Calculated properties

At the GW (G₀W₀@PBE) level, tetragonal HfO8Sn3 (P-4m2) shows a theoretical E_gap of 2.5 eV.

According to PBEsol, hexagonal Ag2Mg (P6_3/mmc) has a volume of 19 Å^3/atom.